At the r2SCAN+rVV10 level, 1.9 H/nm² adsorbed on the initially bare 4H-SiC (11-20) surface (1.07 nm² supercell) (remark: from a provisional projection) shows an avg. ICOHP (Si–C back bonds, intact), before modification, surface Si binding 1 added H of -8.46 eV and an ICOHP_avg,after of retained Si–C back bonds for surface Si coordinated by 1 added H of -7.00 eV.